[r2SCAN meta-GGA] ScPtAl (P63/mmc, no. 194): volume = 17.1 Å³/atom